Crystal; Space group; System; Method; Remark; Result
non-crystalline InGaZnO4; -; "O atom (bonded to 1 In, 1 Ga and 1 Zn; 2.95 Å from the defect) at an O vacancy holding one H (charge +1; as H on metal; the missing O was bonded to 1 In, 1 Ga and 2 Zn; nearest metals Ga at 1.9 Å, Zn at 2.3 Å, Zn at 2.4 Å, In at 2.5 Å and Zn at 3.2 Å)"; LAK on r2SCAN geometries; "such values missed their lab check; a learned potential made the glass"; electric quadrupole coupling constant C_Q of the O-17 nucleus 5.13 MHz
hydroxylated monoclinic HfO2(-111), with 2.3 terminal OH and 2.3 bridging OH per nm²; -; "surface Hf atom (bonded to 6 O, and to I of the adsorbate; 1.6 Å below the adsorbate-free surface's top heavy atom; one of 3 alike) beside intact adsorbed HfI4, coverage 0.76 per nm²"; HSE06 ΔSCF on r2SCAN+rVV10 geometries; "its lab check passed, but had no case like this; at best metastable, as a reacted form is lower; a bond of the surface opens; less sure for a transition metal in a compound"; XPS chemical shift of Hf 4f7/2 from the substrate component 0.20 eV
bare TiN(100); -; ordered monolayer of the carboxylic acid C5H10O2 (R-COOH → RCOO* + ½ H2, R = butyl), 4.48 molecules per nm², 2 per cell; BEEF-vdW on rev-vdW-DF2 geometries; not checked against measurements; "reaction energy per molecule relative to the uncoated surface and gas-phase molecules (negative = favorable) -2.33 eV; work function of the bare surface 3.14 eV"
reaction Hf(N(CH3)2)2(NH)* + H* → Hf(N(CH3)2)(NH)* + HN(CH3)2* on Hf/N-terminated HfN(100); -; -; optB88-vdW//rev-vdW-DF2; "the same calculation in rev-vdW-DF2 missed its lab check; the program warned about an electronic state; the saddle is only one stage's, and another may be higher; DFT didn't follow the whole path"; ETS − EIS, with the reactants adsorbed separately as the initial state 2.60 eV
H2 on Ir(111); -; -; optB88-vdW//rev-vdW-DF2; the same calculation in rev-vdW-DF2 missed its lab check; adsorption energy (negative values indicate binding) -0.06 eV
splitting of CNC(CH2)NC* into co-products CH2CNC* and CN* on the (0001) face of ruthenium; -; -; RPBE//rev-vdW-DF2; -; transition-state energy relative to the adsorbed reactant 1.06 eV
the reaction Ta(NH)Cl4* → TaCl4* + NH* on N-terminated ε-TaN(10-11); -; -; optB88-vdW//rev-vdW-DF2; "the same calculation in rev-vdW-DF2 missed its lab check; a bond is so stretched that an adsorbate may be little more than its pieces; the barrier may be far too high, as the path may not begin at the reactant's lowest pose"; transition-state energy relative to the adsorbed reactant 1.43 eV
electron-impact ion-pair formation from gas-phase Si(CF3) giving Si⁺ + CF3⁻; -; -; CCSD(T)//ωB97X-D3(BJ); not checked against measurements; thermochemical onset at 0 K 9.17 eV
H-covered Si(001)-2×1, with one Ge atom just under the site; -; "reaction SiH4(g) + H* → SiH3* + H2(g) (exchange with a surface group; the molecule's Si atom gives one of its own H atoms to the leaving group, and takes the surface's) at a surface Si atom, 2.36 nm² surface cell"; transition-state theory on RPBE//r2SCAN+rVV10; "not checked against measurements; a lower path may exist"; "log10 of the rate in s⁻¹ per unoccupied site for gas-phase reactant at 1 Torr crossing the barrier at 400 °C -12.4; log10 of the rate in s⁻¹ per unoccupied site for gas-phase reactant at 1 Torr crossing the barrier at 600 °C -8.2; log10 of the rate in s⁻¹ per unoccupied site for gas-phase reactant at 1 Torr crossing the barrier at 800 °C -5.5; log10 of the rate in s⁻¹ per unoccupied site for gas-phase reactant at 1 Torr crossing the barrier at 1000 °C -3.6"
amorphous Al2O3 with 7.2 OH per nm²; -; "MoOF4 adsorbed on a full inhibitor layer of bis(dimethylamino)dimethylsilane (bound by SiMe2(NMe2)2 + H* → SiC4H12N* + C2H7N; 1.8 per nm²), 1.11 nm² cell"; optB88-vdW//r2SCAN+rVV10; "not checked against measurements; includes a rearrangement of the surface; one patch of a glass that a learned potential made; the slab has a lower form"; adsorption energy of the intact molecule, negative when bound -1.34 eV
the reactant complex of the gas-phase oxidative addition MoCl4 + NH3 → MoH(NH2)Cl4; -; triplet; ωB97X-D3(BJ); -; "ΔS(298 K, 1 bar) relative to separated reactants -141.4 J/(mol K); net Hirshfeld charge on the first reactant moiety -0.24 e; net unpaired spin population on the atoms from the first reactant 1.97"
gas-phase dissociative electron attachment e⁻ + nBuOH → CH2CH2OH + C2H5⁻; -; parent molecule: 1-butanol; PBE0-D3(BJ)//ωB97X-D3(BJ); not checked against measurements; thermochemical onset at 0 K 3.97 eV
reaction intermediate of Rh(CH2CHCH2)3 + BH3 → RhH(CH2CHCH2)2 + BH2CH2CHCH2 (ligand exchange, gas phase); -; singlet, both breaking and forming bonds present; PBE0-D3(BJ)//ωB97X-D3(BJ); not checked against measurements; enthalpy relative to the separated reactants at 298 K -119.9 kJ mol⁻¹
quartz (SiO2); P3_221; Na_i center, μ_tot(q = 0) = 1 μB, μ_tot(q = -1) = 0 μB, q = -1 in a metastable atomic configuration; HSE; "one charge is never the lowest (negative U); such values missed their lab check"; "reorganisation energy λ for q = 0, starting at the q = -1 equilibrium geometry 3.47 eV; reorganisation energy λ for q = -1, starting at the q = 0 equilibrium geometry 1.93 eV"
uncovered (111) face of CoSi2 with a terminal silicon–cobalt–silicon trilayer; -; "C atom (bonded to N and 3 C; C-N 1.49 Å, C-C 1.53 Å) of intact adsorbed SiH2(NHtBu)2, at a coverage of 0.91/nm²"; r2SCAN on r2SCAN+rVV10 geometries; at best metastable, as a reacted form is lower; ground-state partial charge on C from Bader analysis 0.43 e
amorphous MoO3 with 4.1 × 10¹⁴ OH/cm² (model of Mo native oxide); -; reaction SiMe3(NMe2) → SiMe3* + NMe2* (SiMe3(NMe2) = (dimethylamino)trimethylsilane), 10 Pa gas pressure, 1.46 nm² cell; transition-state theory on optB88-vdW//r2SCAN+rVV10; "r2SCAN+rVV10 missed its lab check on sticking probabilities; a lower, reacted state exists; an electron probably moves on adsorption; one patch of a glass that a learned potential made; the adsorbed molecule is an ion; with estimated vibrations"; log10(k/s⁻¹) from the adsorbed state at 250 °C -1.7
SiF2 on clean Si(100)-p(2×2) with buckled dimers; -; coverage 0.85 × 10¹⁴ cm⁻², molecular state; HSE06-D3//r2SCAN+rVV10; the same calculation in r2SCAN+rVV10 missed its lab check; E_ads (negative for stable adsorption) -2.35 eV
the aqueous reaction HF + [Si(OH)3(OAl(OH)3)]⁻ → SiF(OH)3 + [Al(OH)4]⁻; -; undissociated molecules at 1 mol/L in pure water, no explicit solvent; LC-ωPBE-D3(BJ)/SMD//B3LYP-D4; "checked against only a few measurements; the continuum hydrates HF too weakly; continuum solvation is poor at so high a charge"; G(products) − G(reactants) at 25 °C -8.1 kJ mol⁻¹
bond scission of adsorbed CHNH that gives CNH* and H* on molybdenum (110); -; -; RPBE//rev-vdW-DF2; not checked against measurements; reaction energy with each species adsorbed separately -0.01 eV
beta-SiC; -; Na_i center, defect charge of +1; r²SCAN; -; onsite force constant Φii of the sodium atom along any direction 26.9 eV/Å²
gas-phase reaction Mo(NEt2)4 → MoH(NEt2)3 + EtN=CHMe; -; -; ωB97M-V//PBE0-D3(BJ); "not checked against measurements; a ground state's spin is unsure"; "heat of reaction at 298 K (ΔH, negative if exothermic) 149.2 kJ mol⁻¹; reaction Gibbs energy, ΔrG, at T = 298 K and p = 1 bar 78 kJ mol⁻¹; reaction Gibbs energy, ΔrG, at T = 500 K and p = 1 bar 27 kJ mol⁻¹; reaction Gibbs energy, ΔrG, at T = 700 K and p = 1 bar -24 kJ mol⁻¹"
H2SO4-assisted hydrolysis of the Si–O bond in the SiO2 cluster model Si(OH)F2-OSiH3 in aqueous solution; -; 3 additional explicit water molecules, 1 M preassociated etchant, associative pathway; ωB97M-V/SMD//B3LYP-D4; this method missed its lab check; "gas-phase ΔEel part of the activation Gibbs energy at 25 °C -74.3 kJ mol⁻¹; ΔΔG‡_solv (continuum model, 25 °C) 58.6 kJ mol⁻¹; ΔZPE‡ at 25 °C 11.4 kJ mol⁻¹; thermal enthalpy correction to ΔG‡ (excluding ZPE) at 25 °C -1.3 kJ mol⁻¹; entropic barrier −TΔS‡ at 25 °C 56.9 kJ mol⁻¹"
Si3N4; -; recoiling N atom, β-phase Si3N4, 20.6 eV primary knock-on atom from a site off the C3 axes, 3-fold coordinated by Si, 182-atom simulation cell at 0 K, launched roughly 3° off [0001], 34° from head-on with a bonded neighbour, aimed to miss the N atom 2.9 Å ahead by 0.1 Å, one run; HSE06 on r2SCAN geometries; not checked against measurements; E_stored (relaxed defect configuration) 6.56 eV
reactant complex of the gas-phase ligand exchange Rh(CH2CHCHCH2)Cp + Al(CH3)3 → Rh(CH2CHCHCH2)(CH3) + Al(CH3)2Cp; -; S = 0; ωB97X-D3(BJ); -; "scissile Rh–C bond distance 2.19 Å; Rh-C Mayer bond order (bond broken by the reaction) 2.10; scissile Al–C bond distance 1.98 Å; Al-C Mayer bond order (bond broken by the reaction) 1.06; Rh–C separation for the bond created by the reaction 3.75 Å; rhodium-carbon bond order from Mayer analysis for the bond that the reaction forms 0.00"
gas-phase silylation TS for SnCl4 + SiH2Cl2 → Sn(SiHCl2)Cl3 + HCl; -; singlet-state reaction; ωB97X-D3(BJ); -; "incipient H–Cl bond distance 1.63 Å; Mayer bond index for the forming H-Cl bond 0.37"
Si-terminated IrSi(011) surface with one Si atom at 2.7 Å depth replaced by Ge; -; b < a < c setting; rev-vdW-DF2; -; "signed vertical distance of Ge above the clean slab's top atoms -2.60 Å; off-site displacement of Ge 0.07 Å; nearest-neighbor Ge–Ir distance 2.45 Å; nearest-neighbor Ge–Si distance 2.80 Å; net Bader charge of Ge 0.65 e; largest atomic displacement in the host lattice 0.20 Å"
gaseous Si(CH2Ph)Cl3; -; name: (benzyl)trichlorosilane; ωB97M-V without VV10//ωB97X-D3(BJ); not checked against measurements; α_iso (static, electronic) 21.5 Å^3
TiSi2; Fddd; F trapped at a vacancy of Ti; r²SCAN; not checked against measurements; "log10 of the vacancy concentration per host atom required to trap 50% of the F at 100 °C -24.9; log10 of the vacancy concentration per host atom required to trap 50% of the F at 400 °C -14.0; log10 of the vacancy concentration per host atom required to trap 50% of the F at 800 °C -9.0"
pristine RuAl (110) facet; -; "F atom (in F4W; bonded to W, and to Al of the surface) of reacted WF6 (split into F4W (on Al and Ru) and 2 × F (on Al and Ru)), at a coverage of 1.00/nm²"; r2SCAN ΔSCF on r2SCAN+rVV10 geometries; "not checked against measurements; other products may be lower"; "F 1s core-level shift (CLS) from F bound to W in gas-phase WF6 after conversion to the vacuum scale by adding the adsorbate-free surface's work function -3.47 eV; initial-state component of the F 1s binding energy shift with respect to F bound to W in gaseous WF6, vacuum-referenced by adding the adsorbate-free surface's work function -0.88 eV; F 1s BE shift due to final-state effects, referenced to F bound to W in WF6 vapor (WF of the adsorbate-free surface added to the BE) -2.59 eV"
Sc-substituted GaN in the layered hexagonal phase, kept flat, with Sc at 33.3% cation-site occupancy; -; in-plane lattice fixed to that of wurtzite (0001) at +3% biaxial strain, one Ga32Sc16N48 special quasirandom structure; r²SCAN; not checked against measurements; "a-axis lattice parameter 3.404 Å; unit-cell dimension along the c axis 4.654 Å"
amorphous indium gallium zinc oxide with an atomic ratio of In:Ga:Zn = 4:2:3; -; "Zn atom (neighbours O at 1.94, 2.06 and 2.08 Å; H at 1.63 Å; nearest metal In at 3.13 Å; 1.63 Å from the defect) at interstitial H (charge -1; as H on metal; nearest metals Zn at 1.6 Å, In at 1.9 Å, In at 2.4 Å, In at 3.1 Å and In at 3.2 Å)"; r2SCAN ΔSCF; "not checked against measurements; a learned potential made the glass; usually not the lowest form at this charge; includes a lasting rearrangement of the glass; without the cell's charged background, about 0.2 eV higher per unit of positive charge"; ΔBE(Zn 2p) relative to the Zn mean in the defect-free film 0.05 eV
CH2NH/t-MoSi2(112) (Si-terminated); -; -; optB88-vdW//rev-vdW-DF2; the same calculation in rev-vdW-DF2 missed its lab check on binding energies; "Gibbs adsorption energy within the harmonic approximation at 200 °C and 10 Pa -0.43 eV; Gibbs adsorption energy within the harmonic approximation at 300 °C and 10 Pa -0.17 eV; Gibbs adsorption energy within the harmonic approximation at 400 °C and 10 Pa 0.10 eV"